[binary-encounter-Bethe (BEB) theory on G0W0 levels//ωB97X-D3(BJ)] gaseous BI, name: boron monoiodide (remark: not checked against measurements): k_ion (Maxwellian electrons, kBT = 2 eV) = 3.5e-16 m³/s, k_ion (Maxwellian electrons, kBT = 3 eV) = 2.6e-15 m³/s, k_ion (Maxwellian electrons, kBT = 5 eV) = 1.5e-14 m³/s, k_ion (Maxwellian electrons, kBT = 10 eV) = 6.6e-14 m³/s
[binary-encounter-Bethe (BEB) theory on G0W0 levels//ωB97X-D3(BJ)] gaseous AlMe3(NH3), name: amminetrimethylaluminium (remark: not checked against measurements): k_ion (Maxwellian electrons, kBT = 2 eV) = 5.6e-16 m³/s, k_ion (Maxwellian electrons, kBT = 3 eV) = 4.3e-15 m³/s, k_ion (Maxwellian electrons, kBT = 5 eV) = 2.6e-14 m³/s, k_ion (Maxwellian electrons, kBT = 10 eV) = 1.3e-13 m³/s